Formula & Space group & Functional & Result \\
\hline
VMoRhPt & Pmmm & r2SCAN & energy of formation -0.4 eV/atom \\
tau-Ti3Ni20B6 & - & r2SCAN & bulk modulus 247 GPa \\